Relaxed structures from a DFT study of an O vacancy near the interface of GeO2 on Ge(001)

They can include metastable forms and reference structures, such as a clean host or a free molecule. Learned potentials proposed many of the starting structures, and made any amorphous part.

A reaction's end (Ge124H8O63), relaxed in HSE06:
195
Lattice="11.3532 0 0 0 11.3532 0 0.4811 -0.3806 28.5721" pbc="T T T"
O 4.988 4.851 0.14
H 4.31 9.3 0.066
O 5.8 0.534 0.599
O 8.568 8.233 0.814
O 3.151 2.824 0.854
H 11.148 5.423 1.017
Ge 7.202 1.349 1.334
Ge 2.019 7.417 1.29
Ge 9.755 9.47 1.325
Ge 1.961 1.646 1.455
Ge 4.269 4.026 1.527
Ge 10.178 4.359 1.534
Ge 3.842 9.161 1.499
Ge 7.442 7.108 1.659
Ge 0.184 8.383 2.659
Ge 3.035 11.171 2.719
Ge 8.597 11.179 2.667
Ge 0.167 2.744 2.761
Ge 5.902 2.777 2.836
Ge 2.93 5.628 2.759
Ge 5.721 8.346 2.859
Ge 8.73 5.589 3.027
Ge 10.06 1.256 4.096
Ge 4.475 1.247 4.163
Ge 1.537 4.189 4.198
Ge 7.172 9.849 4.176
Ge 1.506 9.867 4.152
Ge 7.248 4.16 4.317
Ge 4.383 6.903 4.282
Ge 10.204 7.038 4.268
Ge 3.008 2.717 5.532
Ge 8.696 2.682 5.603
Ge 2.946 8.416 5.581
Ge 8.662 8.448 5.567
Ge 0.097 11.244 5.593
Ge 5.8 5.536 5.711
Ge 0.187 5.575 5.686
Ge 5.84 11.247 5.661
Ge 1.557 1.323 6.963
Ge 10.089 4.13 7.031
Ge 7.259 7.017 7.007
Ge 4.386 9.814 7.016
Ge 10.048 9.835 7.043
Ge 7.271 1.302 7.057
Ge 4.381 4.092 7.063
Ge 1.591 6.998 7.072
Ge 2.963 -0.098 8.392
Ge 0.169 2.721 8.433
Ge 8.656 5.574 8.407
Ge 5.827 8.409 8.435
Ge 11.477 8.4 8.444
Ge 8.66 -0.11 8.49
Ge 5.83 2.703 8.46
Ge 2.994 5.555 8.475
Ge 4.374 1.293 9.846
Ge 7.248 4.168 9.829
Ge 1.57 9.828 9.818
Ge 10.112 1.309 9.87
Ge 1.563 4.132 9.883
Ge 4.434 6.979 9.868
Ge 10.053 6.971 9.861
Ge 7.219 9.824 9.89
Ge 8.687 2.776 11.228
Ge 2.995 8.425 11.237
Ge 5.753 -0.125 11.279
Ge 11.536 -0.133 11.261
Ge 3.001 2.721 11.3
Ge 5.834 5.544 11.279
Ge 11.473 5.548 11.269
Ge 8.642 8.393 11.295
Ge 7.191 1.383 12.559
Ge 1.569 6.993 12.613
Ge 1.603 1.258 12.701
Ge 10.083 4.138 12.729
Ge 4.418 4.153 12.73
Ge 7.209 6.967 12.712
Ge 4.346 9.823 12.75
Ge 10.122 9.805 12.67
Ge 8.621 -0.039 13.874
Ge 5.854 2.719 14.13
Ge 11.538 2.662 14.083
Ge 2.953 5.607 14.069
Ge 8.661 5.59 14.125
Ge 5.734 8.354 14.128
Ge 11.577 8.375 14.098
Ge 2.957 -0.121 14.247
Ge 7.294 9.835 15.258
Ge 10.025 1.242 15.399
Ge 1.606 4.117 15.459
Ge 10.16 6.947 15.513
Ge 4.511 1.248 15.609
Ge 7.252 4.179 15.555
Ge 4.221 7.04 15.628
Ge 1.503 9.798 15.697
Ge 9.103 8.885 16.54
Ge 10.796 10.699 16.713
Ge 6.077 -0.195 16.847
Ge 8.948 2.919 16.799
Ge 3.334 3.031 16.852
Ge 11.359 5.293 16.86
Ge 5.611 5.465 16.85
O 10.149 4.09 17.312
Ge 2.94 8.521 17.275
O 4.493 4.224 17.461
H 6.985 0.676 17.714
O 8.357 8.757 18.149
H 0.638 5.743 18.16
O 6.333 6.393 18.175
O 10.584 -0.125 18.396
H 1.638 0.804 18.351
O 8.474 2.212 18.355
O 2.568 2.462 18.363
Ge 4.82 9.731 18.358
O 1.772 -0.145 18.487
O 2.03 7.756 18.641
H 2.692 -0.168 18.83
O 4.177 -0.257 19.332
O 10.632 7.465 19.317
O 6.81 3.959 19.621
O 5.547 8.72 19.604
Ge 6.355 7.184 19.73
Ge 9.153 8.37 19.659
Ge 0.802 8.264 19.815
Ge 8.313 3.074 19.853
Ge 11.199 10.492 19.872
Ge 2.695 2.981 20.032
O 9.711 4.046 20.179
O 3.925 4.173 20.239
O 1.182 3.735 20.376
O 7.946 7.39 20.424
O 9.666 9.783 20.537
Ge 5.555 4.433 20.75
O 5.616 6.157 20.947
Ge 4.131 0.276 20.995
O 0.396 0.386 20.952
O 3.001 1.591 21.032
O 8.117 2.01 21.217
Ge 11.054 3.869 21.274
O 5.735 0.74 21.433
O 1.163 7.686 21.449
O 3.595 10.281 21.935
Ge 6.675 1.994 22.187
O 5.901 3.561 22.22
O 11.041 5.326 22.178
O 10.81 2.58 22.401
Ge 11.372 0.943 22.554
O 5.718 8.428 22.6
Ge 0.44 6.766 22.75
O 10.167 -0.094 23.215
Ge 4.495 9.532 23.228
O 3.399 2.88 23.65
O 10.428 7.517 23.59
O 1.379 0.939 23.652
O 7.704 6.4 23.716
O 7.054 1.609 23.823
Ge 6.133 7.179 23.777
O 1.736 6.346 23.851
O 4.676 6.176 23.972
H 3.894 3.592 24.065
O 3.292 8.682 24.152
O 5.12 10.868 24.157
Ge 2.096 2.22 24.59
Ge 9.24 6.703 24.604
Ge 3.203 6.987 24.556
O 7.989 10.418 24.624
Ge 6.637 0.157 24.687
Ge 9.615 -0.279 24.861
O 0.926 3.48 24.864
O 10.025 5.234 25.136
O 6.064 8.239 25.177
O 10.495 9.77 25.592
H 9.647 1.004 25.666
O 2.776 1.518 26.034
Ge 11.228 4.287 25.978
O 8.739 7.619 26.02
O 6.464 0.681 26.34
O 3.079 6.729 26.279
Ge 7.108 8.006 26.536
O 1.709 10.182 26.508
O 10.37 3.007 26.816
Ge 11.54 9.441 26.917
O 0.465 7.729 26.968
Ge 2.663 0.151 27.09
O 0.881 5.09 27.17
O 6.41 6.598 27.279
Ge 1.742 6.611 27.425
O 6.901 9.441 27.505
O 4.213 10.786 27.452
Ge 5.948 10.927 27.571
O 8.09 4.317 27.688
Ge 9.345 3.212 28.228
Ge 6.938 5.406 28.444
O 10.822 9.912 28.442
O 1.795 0.644 28.519
O 8.617 1.641 28.563

A reaction's end (Ge124H8O63), relaxed in HSE06:
195
Lattice="11.3532 0 0 0 11.3532 0 0.4811 -0.3806 28.5721" pbc="T T T"
O 8.157 1.966 0.017
H 4.283 9.323 0.067
O 4.967 4.895 0.171
O 5.796 0.508 0.529
O 8.601 8.237 0.812
O 3.157 2.832 0.857
H 11.13 5.412 0.998
Ge 7.176 1.303 1.326
Ge 2.014 7.415 1.308
Ge 1.974 1.642 1.446
Ge 9.784 9.458 1.376
Ge 4.267 4.033 1.544
Ge 3.839 9.166 1.506
Ge 10.171 4.358 1.557
Ge 7.459 7.12 1.648
Ge 0.192 8.369 2.707
Ge 3.034 11.173 2.732
Ge 8.587 11.168 2.681
Ge 0.175 2.741 2.759
Ge 5.901 2.762 2.829
Ge 2.928 5.629 2.779
Ge 5.729 8.35 2.853
Ge 8.73 5.602 3.039
Ge 10.058 1.262 4.094
Ge 4.474 1.25 4.176
Ge 1.536 4.187 4.211
Ge 7.171 9.845 4.193
Ge 1.512 9.872 4.173
Ge 7.247 4.157 4.311
Ge 4.39 6.911 4.284
Ge 10.204 7.033 4.302
Ge 3.012 2.724 5.546
Ge 8.701 2.692 5.604
Ge 2.958 8.424 5.592
Ge 8.666 8.454 5.589
Ge 0.097 11.257 5.599
Ge 5.805 5.54 5.71
Ge 0.19 5.572 5.708
Ge 5.842 11.254 5.674
Ge 1.555 1.335 6.973
Ge 10.086 4.136 7.047
Ge 7.258 7.022 7.017
Ge 4.388 9.825 7.032
Ge 7.277 1.317 7.063
Ge 4.386 4.107 7.072
Ge 1.598 7.008 7.081
Ge 10.053 9.854 7.054
Ge 2.96 -0.085 8.402
Ge 0.173 2.737 8.447
Ge 8.659 5.59 8.42
Ge 5.833 8.422 8.444
Ge 8.669 -0.087 8.5
Ge 5.84 2.723 8.467
Ge 3.003 5.572 8.487
Ge 11.489 8.423 8.45
Ge 4.377 1.311 9.841
Ge 7.25 4.192 9.847
Ge 1.572 9.848 9.842
Ge 10.116 1.335 9.887
Ge 1.568 4.152 9.894
Ge 4.44 7 9.882
Ge 10.06 7 9.86
Ge 7.226 9.846 9.893
Ge 8.697 2.81 11.245
Ge 5.758 -0.099 11.274
Ge 11.533 -0.107 11.283
Ge 3.009 2.732 11.301
Ge 5.837 5.571 11.301
Ge 11.489 5.594 11.269
Ge 8.65 8.419 11.296
Ge 3.016 8.454 11.256
Ge 7.18 1.419 12.554
Ge 1.585 7.029 12.629
Ge 1.62 1.272 12.717
Ge 4.41 4.17 12.734
Ge 10.097 4.198 12.726
Ge 7.218 7.008 12.723
Ge 10.106 9.839 12.689
Ge 4.374 9.855 12.767
Ge 8.582 -0.006 13.882
Ge 5.85 2.749 14.134
Ge 11.571 2.73 14.057
Ge 2.955 5.62 14.082
Ge 8.673 5.645 14.135
Ge 0.237 8.425 14.103
Ge 5.768 8.401 14.16
Ge 2.981 -0.108 14.272
Ge 10.025 1.327 15.31
Ge 7.283 9.905 15.347
Ge 1.61 4.15 15.499
Ge 7.256 4.216 15.538
Ge 10.178 7.014 15.521
Ge 4.507 1.296 15.632
Ge 4.257 7.035 15.616
Ge 1.539 9.796 15.736
Ge 9.188 9.003 16.537
Ge 10.869 10.877 16.66
Ge 8.946 2.958 16.758
Ge 5.985 -0.173 16.941
Ge 3.341 3.064 16.903
Ge 11.337 5.328 16.872
Ge 5.648 5.493 16.873
O 10.088 4.163 17.323
Ge 2.916 8.356 17.303
O 4.512 4.269 17.49
H 6.877 0.674 17.847
H 0.59 5.738 18.192
O 6.411 6.462 18.159
O 8.492 8.792 18.156
O 10.655 0.353 18.261
O 8.434 2.246 18.292
O 2.625 2.429 18.394
Ge 4.677 9.696 18.384
O 2.195 7.392 18.659
O 1.135 9.94 18.878
H 1.988 10.358 19.125
O 10.829 7.592 19.363
O 3.713 10.875 19.35
O 6.727 3.961 19.529
Ge 9.314 8.412 19.64
O 5.572 8.759 19.6
Ge 6.436 7.246 19.724
Ge 11.167 10.841 19.673
Ge 8.223 3.074 19.799
Ge 2.645 2.98 20.049
Ge 1.125 7.808 20.021
O 3.801 4.269 20.25
O 9.606 4.021 20.282
O 1.044 3.535 20.403
O 8.041 7.513 20.42
O 9.871 9.907 20.38
Ge 5.476 4.447 20.669
Ge 3.972 0.191 20.948
O 0.67 0.269 20.949
O 5.705 6.16 20.907
H 1.5 8.94 20.951
O 3.058 1.652 21.094
O 7.967 1.903 21.058
O 5.634 0.594 21.261
Ge 10.937 3.62 21.346
O 1.146 6.527 21.253
Ge 6.526 1.887 22.028
O 3.497 10.244 21.995
O 5.798 3.475 22.083
O 10.569 2.178 22.244
Ge 11.507 0.758 22.55
O 10.989 4.763 22.631
O 5.66 8.353 22.571
Ge 0.429 6.29 22.816
Ge 4.449 9.458 23.226
O 10.508 10.884 23.238
O 10.441 7.262 23.476
O 1.52 0.984 23.593
O 6.92 1.549 23.674
O 3.386 3.043 23.692
O 7.67 6.311 23.669
Ge 6.106 7.105 23.742
O 4.663 6.09 23.976
O 1.707 6.186 24.007
O 3.241 8.568 24.114
H 3.94 3.673 24.162
O 5.112 10.767 24.162
O 8.031 10.409 24.412
Ge 6.646 0.097 24.586
Ge 2.139 2.26 24.604
Ge 9.212 6.59 24.558
Ge 3.196 6.89 24.592
Ge 9.659 11.004 24.767
O 0.834 3.366 24.897
O 6.054 8.18 25.132
O 9.945 5.17 25.263
H 9.671 1.049 25.356
O 10.313 9.796 25.822
O 8.73 7.591 25.917
O 2.854 1.544 26.023
Ge 11.208 4.239 26.025
O 6.55 0.604 26.254
O 3.122 6.699 26.328
O 1.648 10.279 26.409
Ge 7.115 7.958 26.481
O 10.384 2.959 26.889
O 0.522 7.754 26.926
Ge 2.693 0.156 27.049
Ge 11.558 9.463 26.956
O 0.89 5.08 27.166
O 6.444 6.546 27.234
O 4.238 10.747 27.349
Ge 1.748 6.602 27.436
O 6.908 9.39 27.453
Ge 5.975 10.888 27.497
O 8.055 4.242 27.733
Ge 9.335 3.171 28.276
Ge 6.945 5.395 28.449
O 1.852 0.622 28.501
O 10.989 9.886 28.554
